Computed values

We ran HSE06 hybrid DFT on Sr2Ca2Sb2Te (I4/mmm) and found that its average volume per atom is 38.9 Å^3/atom.